Task: estimate the r²SCAN+SOC result for NiYBC in P4/nmm (remark: The undoped crystal's own electrons and holes change the coefficient by 10 μV/K or more up to 10²¹ per cm³ at 300 K, up to 10²¹ at 600 K and up to 10²¹ at 900 K, and the second set's often at heavier doping and lower temperature too. Those values, of which some even have their sign reversed, hang on the overlap, and on giving electrons and holes the same relaxation time. r2SCAN can close a real gap. HSE06 gives these bands no gap).
Answer: Seebeck coefficient S of the undoped material at 300 K -5 uV/K, Seebeck coefficient S of the undoped material at 600 K -9 uV/K and Seebeck coefficient S of the undoped material at 900 K -13 uV/K

Q: What does HSE06+SOC give for TiP-type HfAs in P6_3/mmc?
A: The Seebeck coefficient S of the undoped material at 300 K is -21 uV/K, the Seebeck coefficient S of the undoped material at 600 K is -28 uV/K and the Seebeck coefficient S of the undoped material at 900 K is -29 uV/K.

Q: What does HSE06+SOC give for BiMgSr2Sb in Cmc2_1?
A: The Seebeck coefficient S of the undoped material at 600 K is -228 uV/K and the Seebeck coefficient S of the undoped material at 900 K is -171 uV/K.

Task: estimate the r²SCAN+SOC result for Sn2Ag3Si3P6 in I-43m (remark: The undoped crystal's own electrons and holes change the coefficient by 10 μV/K or more up to 10¹⁸ per cm³ at 300 K, up to 10¹⁹ at 600 K and up to 10²⁰ at 900 K, and the second set's often at heavier doping and lower temperature too. Those values, of which some even have their sign reversed, hang on the gap, and on giving electrons and holes the same relaxation time. r2SCAN usually makes a gap too narrow. HSE06 gives these bands a gap of 0.49 eV).
Answer: Seebeck coefficient S of the undoped material at 300 K -185 uV/K, Seebeck coefficient S of the undoped material at 600 K -42 uV/K and Seebeck coefficient S of the undoped material at 900 K -8 uV/K

Task: estimate the r²SCAN+SOC result for Cu2SrGeSe4 in Ama2 (remark: The undoped crystal's own electrons and holes change the coefficient by 10 μV/K or more up to 10¹⁹ per cm³ at 900 K, and the second set's often at heavier doping and lower temperature too. Those values hang on the gap, and on giving electrons and holes the same relaxation time. r2SCAN usually makes a gap too narrow. HSE06 gives these bands a gap of 1.70 eV).
Answer: intrinsic Seebeck coefficient along the a axis at 600 K -14 uV/K, intrinsic Seebeck coefficient along the a axis at 900 K -34 uV/K, undoped b-axis Seebeck coefficient at 600 K -529 uV/K, undoped b-axis Seebeck coefficient at 900 K -376 uV/K, c-axis Seebeck coefficient α_c (undoped, T = 600 K) -571 uV/K and c-axis Seebeck coefficient α_c (undoped, T = 900 K) -364 uV/K

Task: estimate the r²SCAN+SOC result for CuGe2P3 in Cc (remark: The undoped crystal's own electrons and holes change the coefficient by 10 μV/K or more up to 10¹⁸ per cm³ at 300 K, up to 10¹⁹ at 600 K and up to 10²⁰ at 900 K, and the second set's often at heavier doping and lower temperature too. Those values, of which some even have their sign reversed, hang on the gap, and on giving electrons and holes the same relaxation time. r2SCAN usually makes a gap too narrow. HSE06 gives these bands a gap of 0.64 eV).
Answer: Seebeck coefficient S of the undoped material at 300 K -10 uV/K, Seebeck coefficient S of the undoped material at 600 K -10 uV/K and Seebeck coefficient S of the undoped material at 900 K -16 uV/K

Task: estimate the r²SCAN+SOC result for AgYCaSe3 in P2_1/m (remark: The undoped crystal's own electrons and holes change the coefficient by 10 μV/K or more up to 10¹⁸ per cm³ at 900 K, and the second set's often at heavier doping and lower temperature too. Those values hang on the gap, and on giving electrons and holes the same relaxation time. r2SCAN usually makes a gap too narrow. HSE06 gives these bands a gap of 1.52 eV).
Answer: Seebeck coefficient α (undoped, direction of maximum σ, T = 600 K) 47 uV/K, Seebeck coefficient α (undoped, direction of maximum σ, T = 900 K) -6 uV/K, undoped Seebeck coefficient along the second-best conducting direction at 600 K -808 uV/K, undoped Seebeck coefficient along the second-best conducting direction at 900 K -607 uV/K, undoped Seebeck coefficient along the third-best conducting direction at 600 K -733 uV/K and undoped Seebeck coefficient along the third-best conducting direction at 900 K -434 uV/K

Task: estimate the HSE06+SOC result for half-Heusler BiPdLa.
Answer: Seebeck coefficient S of the undoped material at 300 K 117 uV/K, Seebeck coefficient S of the undoped material at 600 K 24 uV/K and Seebeck coefficient S of the undoped material at 900 K -8 uV/K

Q: What does r²SCAN+SOC give for PdTa2Se2S4 in C2/m (remark: The undoped crystal's own electrons and holes change the coefficient by 10 μV/K or more up to 10²⁰ per cm³ at 300 K, up to 10²⁰ at 600 K and up to 10²¹ at 900 K, and the second set's often at heavier doping and lower temperature too. Those values, of which some even have their sign reversed, hang on the overlap, and on giving electrons and holes the same relaxation time. r2SCAN can close a real gap. HSE06 gives these bands no gap)?
A: The Seebeck coefficient α (undoped, direction of maximum σ, T = 300 K) is -19 uV/K, the Seebeck coefficient α (undoped, direction of maximum σ, T = 600 K) is -20 uV/K, the Seebeck coefficient α (undoped, direction of maximum σ, T = 900 K) is -18 uV/K, the undoped Seebeck coefficient along the second-best conducting direction at 300 K is -19 uV/K, the undoped Seebeck coefficient along the second-best conducting direction at 600 K is -31 uV/K and the undoped Seebeck coefficient along the second-best conducting direction at 900 K is -40 uV/K.

Q: What does r²SCAN+SOC give for BaGe in Cmcm (remark: The undoped crystal's own electrons and holes change the coefficient by 10 μV/K or more up to 10²⁰ per cm³ at 300 K, up to 10²¹ at 600 K and up to 10²¹ at 900 K, and the second set's often at heavier doping and lower temperature too. Those values, of which some even have their sign reversed, hang on the overlap, and on giving electrons and holes the same relaxation time. r2SCAN can close a real gap. HSE06 gives these bands no gap)?
A: The intrinsic Seebeck coefficient along the a axis at 300 K is -4 uV/K, the intrinsic Seebeck coefficient along the a axis at 600 K is -8 uV/K, the intrinsic Seebeck coefficient along the a axis at 900 K is -10 uV/K, the undoped b-axis Seebeck coefficient at 300 K is -72 uV/K, the undoped b-axis Seebeck coefficient at 600 K is -113 uV/K and the undoped b-axis Seebeck coefficient at 900 K is -145 uV/K.

Q: What does HSE06+SOC give for Cd4SeS3 in R3m?
A: The Seebeck coefficient S of the undoped material at 900 K is -662 uV/K.

Q: What does r²SCAN+SOC give for Sn2Bi2Te5 in P-3m1 (remark: The undoped crystal's own electrons and holes change the coefficient by 10 μV/K or more up to 10¹⁹ per cm³ at 300 K, up to 10²⁰ at 600 K and up to 10²⁰ at 900 K, and the second set's often at heavier doping and lower temperature too. Those values hang on the overlap, and on giving electrons and holes the same relaxation time. r2SCAN can close a real gap. HSE06 gives these bands no gap)?
A: The intrinsic Seebeck coefficient along the a axis at 300 K is 103 uV/K, the intrinsic Seebeck coefficient along the a axis at 600 K is 81 uV/K, the intrinsic Seebeck coefficient along the a axis at 900 K is 65 uV/K, the c-axis Seebeck coefficient α_c (undoped, T = 300 K) is 255 uV/K, the c-axis Seebeck coefficient α_c (undoped, T = 600 K) is 263 uV/K and the c-axis Seebeck coefficient α_c (undoped, T = 900 K) is 226 uV/K.